DFT results

SnHfS₂Se₂ (P3m1), in the SnPtS₂Se₂ lattice by HSE06@PBE -> calculated Eg^dir 1.967 eV